{"formula": "Y7Zn3", "sg": "Amm2", "xc": "r²SCAN", "mean Bader charge (Y) [e]": 0.77, "mean Bader charge (Zn) [e]": -1.73}